Simulation summary

Al(acac)(CH3)2 on the Mo(111) surface, acac: acetylacetonate by detailed balance with unit sticking on rev-vdW-DF2 (remark: this method missed its lab check on binding energies) -> log₁₀ of the desorption rate coefficient in s⁻¹ at 200 °C -12.3, log₁₀ of the desorption rate coefficient in s⁻¹ at 300 °C -6.7, log₁₀ of the desorption rate coefficient in s⁻¹ at 400 °C -2.7
RuCl4 adsorbed on Ru(0001) by detailed balance with unit sticking on rev-vdW-DF2 (remark: this method missed its lab check on binding energies) -> log₁₀ of the desorption rate coefficient in s⁻¹ at 200 °C -46.6, log₁₀ of the desorption rate coefficient in s⁻¹ at 300 °C -35.3, log₁₀ of the desorption rate coefficient in s⁻¹ at 400 °C -27.4